Calculated properties

compound & symmetry & case & functional & result \\
\hline
hexagonal cesium sodium telluride CsNaTe & #187 & - & DFT (r2SCAN) & atomic volume 43.3 Å³/atom \\
In2Sb2S3Se3 & R3m & +2% biaxial strain in the (0001) plane, other dimensions held & rVV10 & E(ε) − E(0) 7.488 meV/atom; average in-plane normal stress (+ tensile, − compressive) 2.226 GPa \\
hexagonal tantalum nickel phosphide TaNiP & #187 & same cell size and shape as HfNiP & DFT (r2SCAN) & DOS within ~0.2 eV of EF 0.179 states/eV per atom; average Fermi velocity 3.386 10⁵ m/s; maximum local spin moment 0.000 μ_B; free-carrier plasma energy averaged over all directions 1.716 eV; c-axis Drude plasma frequency 1.880 eV; directionally averaged resistivity–mean free path product 62.55 10⁻¹⁶ Ω m² \\
monoclinic Cd2Si2P3Sb & #5 & - & DFT-PBEsol & B0 72 GPa \\